DFT results

[rev-vdW-DF2] HfZrSnS2Se4 (#8): energy of mixing from Hf2SnS2Se4 and Zr2SnS2Se4 in the P3m1 structure = 0.283 meV/atom